DFT results

r2SCAN+U predicts that CuNiTeO6 (P42nm) has a magnetization M of 0.00 μB per atom.